hybrid DFT (HSE06) predicts that chalcopyrite AgAlSe₂ (-0.5% strain applied along the [001] axis) has an onset of strong absorption (10 per μm) of 3.857 eV, a reflectance at 589 nm of 18.45 %, a refractive index at 589 nm of 2.506, an extinction coefficient at 589 nm of 0.000, a refractive index at 193 nm of 2.402 and an extinction coefficient at 193 nm of 1.626. Experimentally, unstrained AgAlSe2 (chalcopyrite, I-42d) has a refractive index of 2.47.

DFT (LDA) predicts that trigonal Ge₂Lu₂O₅ (No. 164) has an onset of strong absorption (10 per μm) of 2.241 eV, a reflectance at 589 nm of 25.31 %, a refractive index at 589 nm of 2.969, an extinction coefficient at 589 nm of 0.386, a refractive index at 193 nm of 2.063 and an extinction coefficient at 193 nm of 1.496.

DFT (PBEsol) gives orthorhombic Nb₂O₅ (No. 62) an onset of strong absorption (10 per μm) of 3.870 eV, a reflectance at 589 nm of 16.02 %, a refractive index at 589 nm of 2.335, an extinction coefficient at 589 nm of 0.000, a refractive index at 193 nm of 1.907 and an extinction coefficient at 193 nm of 1.210. Measurements on Nb2O5 (B, C2/c) find a refractive index of 2.64 (at 632.8 nm).

DFT (PBEsol) predicts that orthorhombic I₂Yb (No. 58) (applied [001]–[100] shear of +1.8%) has an onset of strong absorption (10 per μm) of 4.398 eV, a reflectance at 589 nm of 14.50 %, a refractive index at 589 nm of 2.230, an extinction coefficient at 589 nm of 0.000, a refractive index at 193 nm of 2.078 and an extinction coefficient at 193 nm of 1.758.

hybrid DFT (HSE06) gives Ba3V2O8 (R-3m) (-0.5% uniaxial strain along [1-100]) an onset of strong absorption (10 per μm) of 5.525 eV, a reflectance at 589 nm of 11.00 %, a refractive index at 589 nm of 1.992, an extinction coefficient at 589 nm of 0.000, a refractive index at 193 nm of 2.101 and an extinction coefficient at 193 nm of 0.504.

hybrid DFT (HSE06) predicts that triclinic Ag₄S₆SeTe (No. 1) has an onset of strong absorption (10 per μm) of 2.663 eV, a reflectance at 589 nm of 25.50 %, a refractive index at 589 nm of 3.040, an extinction coefficient at 589 nm of 0.001, a refractive index at 193 nm of 2.211 and an extinction coefficient at 193 nm of 1.444.

DD-RSH-CAM gives SnGeO2 (Pc) (+1% biaxial strain in the (010) plane, other dimensions held) an onset of strong absorption (10 per μm) of 3.969 eV, a reflectance at 589 nm of 17.18 %, a refractive index at 589 nm of 2.416, an extinction coefficient at 589 nm of 0.000, a refractive index at 193 nm of 1.754 and an extinction coefficient at 193 nm of 1.206.

DFT (PBEsol) gives epsilon-Bi₂O₃ (No. 56) (+2% strain applied along the [100] axis) an onset of strong absorption (10 per μm) of 3.088 eV, a reflectance at 589 nm of 21.22 %, a refractive index at 589 nm of 2.708, an extinction coefficient at 589 nm of 0.000, a refractive index at 193 nm of 2.034 and an extinction coefficient at 193 nm of 1.797. As measured, unstrained Bi2O3 (monoclinic, P21/c) has a refractive index of 2.45 (at 589 nm, only one index listed).

hybrid DFT (HSE06) gives tetragonal O₆PbSn₂Sr (No. 121) an onset of strong absorption (10 per μm) of 4.835 eV, a reflectance at 589 nm of 12.31 %, a refractive index at 589 nm of 2.081, an extinction coefficient at 589 nm of 0.000, a refractive index at 193 nm of 2.449 and an extinction coefficient at 193 nm of 0.903.

DFT (LDA) gives tetragonal Ba₂H₂S (No. 139) an onset of strong absorption (10 per μm) of 3.012 eV, a reflectance at 589 nm of 19.74 %, a refractive index at 589 nm of 2.599, an extinction coefficient at 589 nm of 0.005, a refractive index at 193 nm of 1.525 and an extinction coefficient at 193 nm of 1.582.

TASK gives tetragonal Cu₂LuO₂ScSe₂ (No. 99) an onset of strong absorption (10 per μm) of 2.679 eV, a reflectance at 589 nm of 23.31 %, a refractive index at 589 nm of 2.867, an extinction coefficient at 589 nm of 0.000, a refractive index at 193 nm of 2.905 and an extinction coefficient at 193 nm of 1.534.

hybrid DFT (HSE06) gives CaHF (F-43m) an onset of strong absorption (10 per μm) of 6.567 eV, a reflectance at 589 nm of 5.342 %, a refractive index at 589 nm of 1.601, an extinction coefficient at 589 nm of 0.000, a refractive index at 193 nm of 2.186 and an extinction coefficient at 193 nm of 0.009.

RS-DDH gives orthorhombic InKS₂ (No. 56) (keeping the AgInS₂ lattice) (remark: doubtful: a control may not isolate what it is meant to, or may not be quite as described) an onset of strong absorption (10 per μm) of 3.882 eV, a reflectance at 589 nm of 15.17 %, a refractive index at 589 nm of 2.276, an extinction coefficient at 589 nm of 0.000, a refractive index at 193 nm of 2.518 and an extinction coefficient at 193 nm of 1.477.

hybrid DFT (HSE06) predicts that alpha-PbO2-type O₂Sn (No. 60) (ε_biax = -3% in the (100) plane) has an onset of strong absorption (10 per μm) of 5.085 eV, a reflectance at 589 nm of 10.13 %, a refractive index at 589 nm of 1.933, an extinction coefficient at 589 nm of 0.000, a refractive index at 193 nm of 2.169 and an extinction coefficient at 193 nm of 0.340. Experiment gives unstrained O2Sn (P42/mnm) a refractive index of 2.1.

DFT (PBEsol) predicts that tetragonal Mg₂N₄SiSn (No. 121) (+1% strain applied along the [001] axis) has an onset of strong absorption (10 per μm) of 3.345 eV, a reflectance at 589 nm of 19.76 %, a refractive index at 589 nm of 2.594, an extinction coefficient at 589 nm of 0.118, a refractive index at 193 nm of 2.463 and an extinction coefficient at 193 nm of 1.186.

HSE06+D3 gives rhombohedral S (ε_biax = -0.75% in the (112̄0) plane) an onset of strong absorption (10 per μm) of 4.335 eV, a reflectance at 589 nm of 13.99 %, a refractive index at 589 nm of 2.195, an extinction coefficient at 589 nm of 0.000, a refractive index at 193 nm of 2.040 and an extinction coefficient at 193 nm of 0.920. As measured, unstrained S (orthorhombic, Fddd) has a refractive index of 2.04 (at 589 nm, anisotropic crystal).